First-principles data

[GLLB-SC] CdAl₂Se₄ in No. 82, constrained to the CdAl₂S₄ lattice: electron effective mass = 0.28 m₀